Computed values

At the r²SCAN+rVV10 level, the (001) face of C2H20CuLi2N6O22P6 (P-1, no. 2) (top layer H (out of LiH), then HN (out of HNO), H (out of CH), N, C (out of CH), O (out of HNO), H, Li (out of LiH) and HN) shows a filled surface states above valence top of 0.15 eV and a tensile surface stress averaged over directions of -0.2 N/m.